Simulation summary

We ran DFT-r2SCAN on Ti5Zn2Al [I4/mmm] and found that its bulk modulus is 114 GPa. We ran r2SCAN+rVV10 on Sr₃MgO [Pm-3m] and found that its bulk modulus is 35 GPa. We ran r2SCAN+rVV10 on C₃₆H₃₆N₂Si₂ [P-1] and found that its bulk modulus is 12 GPa. When Ba5Sb2P [C2/c] is calculated with r2SCAN+rVV10, the bulk modulus is 27 GPa.